tetragonal BrClInK [P4mm, no. 99] (+2% (100) biaxial strain) was studied in PBE, where its total energy per atom referenced to zero strain equals 3.672 meV/atom and its half-trace of the in-plane stress tensor (compression negative) equals 0.953 GPa.
Within PET-OMat-S (machine-learned potential), cubic Li3Bi [Fm-3m] (-1.5% uniaxial strain along [111]) is found to have a total energy per atom referenced to zero strain of 1.063 meV/atom and a uniaxial stress (tension positive) of -1.232 GPa.
Hg2ZnS2Se [P3m1] (-1% uniaxial strain along [1-100]) was studied in PBE, where its total energy per atom referenced to zero strain equals 0.327 meV/atom and its uniaxial stress (tension positive) equals -0.423 GPa.
orthorhombic Se2Si (+1% biaxial strain in (100), no Poisson relaxation) was studied in SevenNet-0+D3(BJ) (machine-learned potential) (remark: doubtful: it relaxed to a cell whose proportions differ from the given one's by over 8%), where its total energy per atom referenced to zero strain equals 0.730 meV/atom and its half-trace of the in-plane stress tensor (compression negative) equals 0.422 GPa.
Within PBEsol, orthorhombic C3Hf4N [Cmmm, no. 65] (+3% [100] uniaxial strain, lateral dimensions fixed) (remark: doubtful) is found to have a total energy per atom referenced to zero strain of 16.89 meV/atom.
InN (-2.25% (0001) biaxial strain) was studied in GFN1-xTB (tight binding), where its total energy per atom referenced to zero strain equals 7.504 meV/atom and its half-trace of the in-plane stress tensor (compression negative) equals -3.107 GPa.
trigonal ordered Si0.5Ge0.25Sn0.25 [P3m1, no. 156] (+1.2% (10-10) biaxial strain) was studied in PET-MAD-S 1.6 (machine-learned potential), where its total energy per atom referenced to zero strain equals 3.192 meV/atom and its half-trace of the in-plane stress tensor (compression negative) equals 1.669 GPa.
Within SevenNet-0 (machine-learned potential), Al7P3As2Sb2 [R3m] (-1.5% biaxial strain in the (0001) plane) is found to have a total energy per atom referenced to zero strain of 4.294 meV/atom and a half-trace of the in-plane stress tensor (compression negative) of -1.926 GPa.